First-principles data

## 4H-silicon carbide, complex formed by Cl incorporated on the C sublattice and vanadium incorporated on the Si sublattice, 4H polytype, charge +3, spin 1/2, on the quasi-cubic site of C and the quasi-cubic site of Si, about Cs symmetry
r2SCAN on HSE06 geometries results
net spin on all the C atoms: 0.02 electrons
net spin on all the Cl atoms: 0.01 electrons
net spin on all the Si atoms: 0.05 electrons
net spin on all the V atoms: 0.92 electrons